Computed values

formula; space group; case; functional; remark; γ_surf [J m-2]; measured
In5P3Bi2(100) slab; I-4m2; 4.4 Å thick; MACE-MPA-0 (machine-learned potential); -; 0.33; -
SiO2(010) slab; Cc; 4.4 Å thick; PBE; -; 0.53; SiO2 (phase not stated): mean surface energy 0.287 J/m²
NiCoO2; R-3m; (11-20) surface, 5.6 Å film; r2SCAN; doubtful: it includes the strain energy of another functional's geometry; 1.74; -
body-centered cubic Nb(111) slab; -; 6.6 Å thick; PET-OMat-S (machine-learned potential); -; 2.30; Nb (Im-3m): mean surface energy 2.1 J/m² (high temperature, printed temperature unit doubtful)
GaAl2P3(100) slab; I-4m2; 5.8 Å thick; r2SCAN; doubtful: it includes the strain energy of another functional's geometry; 1.06; -
CoAl6; Immm; (110) surface, 11.3 Å film; LDA; doubtful: it includes the strain energy of another functional's geometry; 1.24; -
hcp Cd(0001) slab; -; 11.3 Å thick; PBE; doubtful: it includes the strain energy of another functional's geometry; 0.17; Cd (phase not stated): mean surface energy 0.675 J/m² (563 to 573 K)
RuNi(110) slab; P4/mmm; 5.4 Å thick; SevenNet-l3i5 (machine-learned potential); -; 2.34; -
ZnGePAs; R3m; (11-20) surface, 8.0 Å film; SevenNet-0 (machine-learned potential); -; 0.39; -
SrSi2(110) slab; I4_1/amd; 4.6 Å thick; LDA; -; 0.82; -
face-centered cubic Ag(111) slab; -; 14.0 Å thick; PBE+D3; doubtful: it includes the strain energy of another functional's geometry; 1.36; Ag (Fm-3m): mean surface energy 1.14 J/m²
Al2CO(11-20) slab; R3m; 8.1 Å thick; PBEsol; -; 1.46; -